* LiLaSn2O6 (Pmm2, No. 25): LDA effective mass of electrons 0.24 m₀